Simulation summary

| compound | theory | length of the reacting Y–Cl bond in the first reactant [Å] | Mayer bond order (MBO) of the reactive Y–Cl bond in the first reactant | net charge on the Y atom in reactant 1 by Hirshfeld partitioning [e] |
|---|---|---|---|---|
| insertion YCl$_3$(g) + SiCl$_2$(g) → Y(SiCl$_3$)Cl$_2$(g) | ωB97X-D3(BJ) | 2.43 | 1.02 | 0.87 |